Computed values

Q: What does r2SCAN+rVV10 give for bis(dimethylamino)dimethylsilane adsorbed on clean (110) surface of tungsten (simulation cell cross-section 1.13 nm²)?
A: The dipole moment change per cell upon adsorption (positive end outward = positive) is 1.18 e Å, the ΔΦ is -1.89 eV, the zero-point energy correction to the adsorption energy is 0.05 eV and the adsorption entropy from harmonic vibrational frequencies at 250 °C and 1 bar is -247 J/(mol K).

Q: What does transition-state theory on HSE06-D3(BJ)//r2SCAN+rVV10 give for the reaction Mo(NtBu)2(NMe2)2 → Mo(NtBu)2(NMe2)* + NMe2* (Mo(NtBu)2(NMe2)2 = bis(tert-butylimido)bis(dimethylamido)molybdenum) on amorphous WO3 with 4.1 OH/nm² (model of the native oxide on W) (lateral cell area 1.46 nm², under 10 Pa of gas) (remark: r2SCAN+rVV10 missed its lab check on sticking probabilities; a lower path may exist; one patch of a glass that a learned potential made; with estimated vibrations)?
A: The log10 of the first-order rate constant for reaction of the adsorbed species, in s⁻¹, at 250 °C is 10.8.

Task: estimate the scalar-relativistic MP2 result for an isolated pair of neutral F and Br atoms (lowest electronic state found, head-on collision, by centre-of-mass energy) (remark: not checked against measurements).
Answer: r_min(E = 1000 eV) 0.4297 angstrom and r_min(E = 3000 eV) 0.2807 angstrom

Q: What does r2SCAN+rVV10 give for one Ne atom in Si30C10O55H30 model of organosilicate glass (SiCOH) with a methyl-to-silicon ratio of 1:3 (at rest in the deepest energy well of a single cell, centered 2.84 Å from the closest atom of the undisturbed matrix, with a closest contact of 2.84 Å between Ne and H) (remark: the glass is a bond-switching model)?
A: The Bader topological charge of Ne is -0.01 e, the maximum displacement d_max of any glass atom is 0.02 angstrom and the glass-network distortion energy ΔE_dist is 0.00 eV.

Q: What does PBEsol ΔSCF on r2SCAN+rVV10 geometries give for an O atom (in Cl2HHfO; bonded to H and Hf; accepting an H bond from O) of the adsorbed product of the step O-HfCl3* + H2O → O-HfCl2(OH)* + HCl (earlier: HfCl4 binds at O-H and loses Cl as HCl) on a-Ta2O5 (4.7 OH/nm²) (adsorbed at a surface density of 0.79 × 10¹⁴ per cm²) (remark: not checked against measurements; one small patch, and a learned potential made the glass; the surface is metastable, as it has a lower form; the product may have lower forms)?
A: The shift in O 1s core ionisation energy relative to oxygen attached to 2 H in H2O gas is -3.73 eV.

Task: estimate the r2SCAN+rVV10 result for one HF molecule in amorphous hydrogenated silicon carbonitride (a-SiCN:H) containing 21 at.% hydrogen (Si46N32C26H28 model) (one amorphous cell, at the diffusion path's bottleneck, nearest atom 1.75 Å from its center in the gas-free matrix, minimum penetrant–matrix distance F–H 1.82 Å) (remark: not checked against measurements; the glass is a bond-switching model; for the intact gas, which may also react with the glass; the gas reacts beyond the saddle; one of the path's saddles is unconfirmed, so the barrier may be too low).
Answer: gas permeation barrier, taken as the maximum insertion energy along the easiest path through the glass with respect to the free gas 0.33 eV, energy barrier for diffusion along the easiest path through the glass (highest point minus lowest-energy site) 1.11 eV and ΔZPE (permeation barrier) 0.05 eV

Task: estimate the transition-state theory on r2SCAN+rVV10 result for RuO4 adsorbed on a full inhibitor layer of pyridine (bound by pyridine → C5H4N* + ½ H2; 4.5 per nm²) on clean TiN(100) surface (lateral cell area 1.78 nm², under 10 Pa of gas) (remark: not checked against measurements; its electronic state is in doubt; the adsorbed precursor is ionized, so this holds only at about one per cell; with estimated vibrations).
Answer: log₁₀ of the equilibrium fractional surface coverage of the undissociated molecule at 250 °C, reactions excluded 0.0

Task: estimate the r2SCAN + dilute-defect thermodynamics result for SiY [Cmcm, No. 63] (Y-rich by 0.2 at.%) (remark: this method missed its lab check on diffusion in compounds).
Answer: effective Arrhenius activation energy at 300 °C for interstitial diffusion of Y along [010], defect formation included 6.26 eV

Task: estimate the LAK on r2SCAN geometries result for an O atom (bonded to 1 In, 1 Ga and 2 Zn; 2.83 Å from the defect) at an O vacancy (charge +2; the missing O was bonded to 2 In, 1 Ga and 1 Zn; nearest metals Ga at 2.1 Å, Zn at 2.4 Å, In at 2.4 Å, In at 2.6 Å and Ga at 3.2 Å) in amorphous In-Ga-Zn oxide (In:Ga:Zn = 2:1:2) (remark: such values missed their lab check; a learned potential made the glass).
Answer: ¹⁷O quadrupole coupling constant (C_Q) 3.58 MHz

Q: What does r2SCAN on HSE06 geometries give for a nearest-neighbor C_Si–V_Si pair in 4H-CSi (4H polytype, charge -1, spin 3/2, on the hexagonal site of Si and the quasi-cubic site of Si, about Cs symmetry, nucleus: C with 4 C at 1.57 to 1.69 Å, part of the defect, 1.57 Å from the atom with the most spin) (remark: in a test radical the isotropic part was over 25% off the all-electron value)?
A: The isotropic ¹³C hyperfine coupling constant is -9.42 MHz and the b(¹³C) (where A∥ = a + 2b) is 0.35 MHz.

Task: estimate the harmonic transition-state theory on rev-vdW-DF2 result for the reaction AlCl* + H* → Al* + HCl* on Cu(111) (remark: this method missed its lab check on barriers; only an estimate, as no saddle converged).
Answer: log₁₀(k1/s⁻¹), forward step, per site with θ = 1 for each adsorbed reactant, T = 200 °C -6.4, log₁₀(k1/s⁻¹), forward step, per site with θ = 1 for each adsorbed reactant, T = 300 °C -2.6 and log₁₀(k1/s⁻¹), forward step, per site with θ = 1 for each adsorbed reactant, T = 400 °C 0.1

Task: estimate the B2GP-PLYP-D3(BJ)//ωB97X-D3(BJ) result for the gas-phase dissociative ionization e⁻ + OiPr → MeCHO + CH3⁺ + 2 e⁻ (parent molecule: isopropoxyl radical) (remark: not checked against measurements).
Answer: reaction threshold energy from thermochemistry at 0 K 9.94 eV

Task: estimate the r2SCAN-D4//ωB97X-D3(BJ) result for the gas-phase dissociative ionization e⁻ + RuCl2(CO)3 → RuCl(CO)3 + Cl⁺ + 2 e⁻ (remark: not checked against measurements).
Answer: reaction threshold energy from thermochemistry at 0 K 16.20 eV

Q: What does HSE06 on r2SCAN+rVV10 geometries give for Al0.75Sc0.25N:Zn (layered hexagonal, planarity enforced, Zn = 6.25% of cations, compensating V_N = 2.08% of N sites) (0 GPa, Al33Sc12Zn3N47 quasirandom supercell, single configuration) (remark: this method missed its lab check)?
A: The calculated Eg (counting any defect levels) is 1.71 eV.

Q: What does CCSD(T)//PBE0-D3(BJ) give for the gas-phase reaction AsH3 + NH3 → AsH2(NH2) + H2 (remark: not checked against measurements; the barrier from the reactants' complex may be much higher)?
A: The one-step barrier height in enthalpy at 298 K with respect to the free reactants is 253.4 kJ/mol.

Task: estimate the r²SCAN result for a Ga atom (bonded to 4 O; 3.38 Å from the defect) at an O vacancy (charge 0; the missing O was bonded to 1 In, 1 Ga and 2 Zn; nearest metals In at 1.6 Å, Zn at 1.8 Å, Ga at 2.3 Å, Zn at 2.8 Å and Ga at 3.4 Å) in melt-quenched amorphous InGaZnO4 (quench rate 270 K/ps) (remark: not checked against measurements; a learned potential made the glass; with the core hole its sign may differ).
Answer: ΔEB(Ga 1s, initial state) with respect to the pristine-film Ga average 0.10 eV and defect-induced initial-state shift in the Ga 1s binding energy of the same atom 0.10 eV

Q: What does LAK on r2SCAN geometries give for a Zn atom (bonded to 4 O; 2.12 Å from the defect) at an O vacancy (charge +2; the missing O was bonded to 4 Zn; nearest metals Zn at 2.1 Å, Zn at 2.4 Å, Zn at 2.5 Å, Zn at 2.9 Å and Ga at 3.0 Å) in Ga-Zn-O in the amorphous phase (Ga:Zn at. ratio 1:2) (remark: such values missed their lab check; a learned potential made the glass; includes a lasting rearrangement of the glass; the sign means little, as η is near 1)?
A: The C_Q(⁶⁷Zn) is 23.2 MHz.

Q: What does ωB97M-V//ωB97X-D3(BJ) give for WOCl3⁺ formation from gas-phase WOCl4 (e⁻ + WOCl4 → WOCl3⁺ + Cl + 2e⁻) (remark: not checked against measurements)?
A: The reaction threshold energy from thermochemistry at 0 K is 10.92 eV.

Task: estimate the r²SCAN result for the asymmetric 46.4° grain boundary (12 -11 5)/(16 -3 -5) (Σ29) in bcc Mo (remark: not checked against measurements).
Answer: grain-boundary energy γGB 2.19 J/m2

Task: estimate the unimolecular rate theory on PBE0-D3(BJ) result for gaseous dmbd (10 Pa in 100 Pa of N2, dmbd: 2,3-dimethylbutadiene) (remark: the same calculation in ωB97M-V missed its lab check on main-group rates; faster routes may be missing).
Answer: log k upper limit (base 10, k in s⁻¹) for total one-step unimolecular decomposition at 100 °C -31.6, log k upper limit (base 10, k in s⁻¹) for total one-step unimolecular decomposition at 200 °C -20.7, log k upper limit (base 10, k in s⁻¹) for total one-step unimolecular decomposition at 300 °C -13.5, log k upper limit (base 10, k in s⁻¹) for total one-step unimolecular decomposition at 400 °C -8.5 and temperature at which the upper bound on the total single-step unimolecular decomposition rate constant reaches 0.01 s⁻¹ 600 °C

Task: estimate the PBEsol ΔSCF on r2SCAN+rVV10 geometries result for an In atom (in CH3In; bonded to C, and to 3 O of the surface) of reacted InMe3 (split into CH3In (on O) and 2 × CH3 (on Al)) on pristine (0001) facet of α-phase Al2O3 (adsorbed at a surface density of 0.73 × 10¹⁴ per cm²) (remark: its lab check passed, but had no case like this; its calibration, in a metal, may not carry over; other products may be lower).
Answer: In 3d5/2 BE (vs. E_vac of the adsorbate-free surface, one-point calibration to experiment) 450.18 eV

Task: estimate the transition-state theory on r2SCAN+rVV10 result for the reaction Hf(NMe2)4 → Hf(NMe2)3* + NMe2* (Hf(NMe2)4 = tetrakis(dimethylamido)hafnium) on clean NiAl(110) surface (lateral cell area 0.92 nm², under 10 Pa of gas) (remark: this method missed its lab check on sticking probabilities; crowded by its periodic images; the product can fall back, so it assumes a further step that takes 1 s; the saddle may be that of another motion).
Answer: log10 of the site-normalized net reaction rate in s⁻¹ at 150 °C, with competing channels neglected -6.9, log10 of the site-normalized net reaction rate in s⁻¹ at 250 °C, with competing channels neglected -5.6, log10 of the site-normalized net reaction rate in s⁻¹ at 350 °C, with competing channels neglected -5.6 and log10 of the site-normalized net reaction rate in s⁻¹ at 450 °C, with competing channels neglected -7.5

Q: What does DLPNO-CCSD(T)/CBS//B3LYP-D4 plus ωB97M-V/SMD solvation give for B-O bond cleavage in BF2-OSi(OH)3 (a borosilicate glass cluster model) by F⁻ in aqueous solution (explicit solvation by 3 further H2O, 1 mol dm⁻³ etchant, by an associative mechanism) (remark: this method missed its lab check)?
A: The ΔG of the reactant complex vs. separated reactants (25 °C) is 21.2 kJ/mol, the Gibbs free energy of the first intermediate (adduct) relative to the separated reactants at 25 °C is -40.7 kJ/mol, the G_rel of the 2nd TS (H transfer, 25 °C, reference: reactants at infinite separation) is 37.7 kJ/mol, the ΔG of the second intermediate vs. separated reactants (adduct, 25 °C) is 7.6 kJ/mol, the Gibbs energy of the third transition state relative to the separated reactants (B-F forms and B-O breaks, 25 °C) is 58.7 kJ/mol and the ΔG of the product complex vs. separated reactants (25 °C) is -67.6 kJ/mol.

Task: estimate the r2SCAN-D4//ωB97X-D3(BJ) result for the reactant complex of the gas-phase ligand exchange MoO2Br2 + Al(N(CH3)2)3 → MoO2(N(CH3)2)Br + Al(N(CH3)2)2Br (singlet) (remark: not checked against measurements).
Answer: ΔH(298 K) relative to separated reactants -132.3 kJ/mol

Q: What does r2SCAN+rVV10 give for Ta/N co-substituted tetragonal HfO2 of space group P42/nmc, with Ta on 12.5% of cation sites and N on 6.25% of anion sites (0 GPa, Hf28Ta4O60N4 quasirandom supercell, single configuration) (remark: the tetragonal cell is distorted, and is tetragonal only on average)?
A: The ⟨Z*⟩ of Ta is 5.91 e, the ⟨Z*⟩ of Hf is 5.28 e, the ⟨Z*⟩ of O is -2.65 e and the ⟨Z*⟩ of N is -3.11 e.

Q: What does RPBE//rev-vdW-DF2 give for the reaction HfHNCl* → HfHN* + Cl* on Hf/N-terminated HfN(100) (remark: the program warned about an electronic state)?
A: The intrinsic activation energy of the surface step, from the adsorbed reactant is 0.81 eV.

Task: estimate the r2SCAN+rVV10 result for trimethylamine adsorbed on a-SiO2 (4.1 OH/nm²) (simulation cell cross-section 1.45 nm²) (remark: one patch of a glass that a learned potential made; the slab has a lower form).
Answer: shortest distance from the molecule's N to the surface's H 1.41 angstrom and net Bader charge on the adsorbed molecule 0.15 e

Q: What does r2SCAN+rVV10 give for HBr/β-Ga2O3(010) (reconstructed, initially bare, HBr coverage 7.3 nm⁻²) (1.37 nm^2 surface supercell) (remark: a rebuilt layer, which a real surface needn't reach)?
A: The ΔV_vac relative to the unmodified surface, referenced to the bulk-like potential in the slab interior is 0.39 eV.

Q: What does r2SCAN on HSE06 geometries give for a nearest-neighbor Ge_Si–V_N pair in beta-N4Si3 [P6_3/m, No. 176] (charge -2, spin 1/2, on the N site with 3 Si at a mean 1.74 Å, about Cs symmetry, nucleus: N with 3 Si at 1.71 to 1.75 Å, 4.63 Å from the atom with the most spin, mean of 2 alike) (remark: in a test radical the isotropic part was over 25% off the all-electron value)?
A: The isotropic hyperfine parameter A_iso of ¹⁴N is 2.47 MHz and the ¹⁴N dipolar HFCC A_dip (A∥ = A_iso + 2A_dip) is 0.20 MHz.

Task: estimate the scalar-relativistic r2SCAN result for an isolated neutral N–Pb atom pair (lowest electronic state found, relative to the separated-atom limit) (remark: not checked against measurements; lacks spin-orbit coupling, which matters here).
Answer: interaction potential at an internuclear distance of 1.4 Å 7.623 eV, interaction potential at an internuclear distance of 1.5 Å 3.114 eV, interaction potential at an internuclear distance of 1.6 Å 0.403 eV, interaction potential at an internuclear distance of 1.8 Å -1.899 eV and interaction potential at an internuclear distance of 2 Å -2.259 eV

Task: estimate the LDA result for wurtzite AlN with 8.33% Gd on the cation sublattice (0 GPa, Al44Gd4N48 quasirandom supercell, single configuration).
Answer: ε11^S (static, ⊥ c) 8.90 and static k value along c at fixed strain 10.73

Q: What does r²SCAN give for an In atom (bonded to 5 O; to 6 O without the defect; 2.60 Å from the defect) at an O vacancy (charge +2; the missing O was bonded to 1 In, 1 Ga and 2 Zn; nearest metals Zn at 2.0 Å, Zn at 2.3 Å, In at 2.6 Å, Ga at 2.6 Å and In at 3.3 Å) in amorphous In-Ga-Zn-O (In:Ga:Zn = 3:1:2) (remark: such values missed their lab check, which had only other elements; a learned potential made the glass)?
A: The C_Q (e²qQ/h) of ¹¹⁵In is 332 MHz and the EFG asymmetry parameter η is 0.73.